Simulation summary

When PtS in P42/mmc (-1% uniaxial strain along [100]) is calculated with GW (G₀W₀@r²SCAN), the calculated band gap is 1.26 eV. When unstrained PtS (P42/mmc) is measured, the optical gap is 0.8 eV (298 K).
We ran PBEsol on ordered Sn0.25Si0.5Ge0.25 in Cm and found that its highest zone-centre vibration of the computed cell is 456.5 cm⁻¹ and its energy of mixing from SnSi3 and SnGe3 in the Cm structure is 9.501 meV/atom.
We ran PBEsol on ordered Mg0.2Cd0.2Zn0.6Se in Imm2 and found that its calculated band gap is 1.19 eV.
We ran HSE06 on gamma-FeSi2 (+2.4% (001) biaxial strain) and found that its density of states within about 0.2 eV of the Fermi level is 0.627 states/eV per atom, its mean Fermi velocity is 5.610 10⁵ m/s, its energy relative to the unstrained cell is 7.068 meV/atom and its mean in-plane stress, positive in tension is 3.681 GPa.
When IrMgMoRu in F-43m (lattice fixed to that of MgTaRuIr) is calculated with LDA, the lowest optical phonon at the zone centre (negative if imaginary) is 118.8 cm⁻¹.
We ran r2SCAN on In5Sb3SnTe in P1 (under uniaxial strain of -3.6% in the [010] direction, other dimensions fixed) and found that its energy relative to the unstrained cell is 10.39 meV/atom and its uniaxial stress, positive in tension is -2.695 GPa.
When F6FeLa in Fm-3m (-1.6% (110) biaxial strain) is calculated with r2SCAN, the net moment is 0.62 μB per atom.
When AgCl2Rb in P4/nmm is calculated with LDA, the calculated smallest direct gap is 2.377 eV.
We ran r²SCAN+D3(BJ)-ATM+SOC on CaNRh in P4/mmm and found that its resistivity times mean free path, ρλ (in the basal plane) is 52.82 10⁻¹⁶ Ω m² and its resistivity times mean free path, ρλ (along c) is 4.202 10⁻¹⁶ Ω m².
We ran r2SCAN on ordered In0.5Ga0.5BN2 in I-42m and found that its mean electron mass is 0.28 electron masses.
When Mg3Hg2Se5 in R3m is calculated with PBEsol, the volume is 27.2 Å³ per atom.
We ran LDA on CuPt-ordered In0.5Ga0.5P in R3m and found that its energy relative to the P-4m2 structure is 9.61 meV/atom.
When MgRhZr2 in P4mm (+1.5% [110] uniaxial strain) is calculated with WC, the density of states within about 0.2 eV of the Fermi level is 0.520 states/eV per atom and the mean Fermi velocity is 3.888 10⁵ m/s.
When C4PbSi4Sn in P3m1 is calculated with HSE06 (remark: without LO-TO splitting), the top optical phonon is 902 cm⁻¹.
When CaCu2Si in P63/mmc is calculated with PET-MAD-S 1.6 (machine-learned potential) (remark: without LO-TO splitting), the top optical phonon is 357 cm⁻¹.
We ran DD-r²SCANH on Sn2ZrSiO6 in R3 and found that its calculated smallest direct gap is 4.711 eV.